Computed values

* amorphous InGaZnO4 of low density (5.24 g/cm³), In atom (bonded to 5 O; 3.57 Å from the defect) at an O vacancy holding one H (charge -1; as H on metal; the missing O was bonded to 1 In, 1 Ga and 1 Zn; nearest metals Zn at 1.6 Å, Ga at 2.1 Å, In at 2.7 Å, In at 3.6 Å and In at 3.7 Å): HSE06 on r2SCAN geometries (remark: such values missed their lab check, which had only other elements; a learned potential made the glass; metals trap two of the electrons, and in HSE06 such forms are almost never as stable as charge +1; includes a lasting rearrangement of the glass; the sign means little, as η is near 1) quadrupole coupling C_Q of ¹¹⁵In -164 MHz